formula & space group & case & method & result \\
\hline
NbReMo2Se8 & Pmm2 & +3% biaxial strain in the (010) plane & rev-vdW-DF2 & density of states within about 0.4 eV of the Fermi level 0.440 states/eV per atom \\
ZnCd$_{2}$S$_{2}$Te & Cm & - & Stillinger-Weber (force field) & energy of mixing from Zn3S2Te and Cd3S2Te in the Imm2 structure 13.71 meV/atom \\
Ag3NbSe4 & P-43m & - & r²SCAN0 & calculated smallest direct gap 3.469 eV \\
ordered RbLiMg$_{0.5}$Zn$_{0.5}$Se$_{2}$ & C222 & - & GGA-PBEsol & mean electron mass 0.21 m_e \\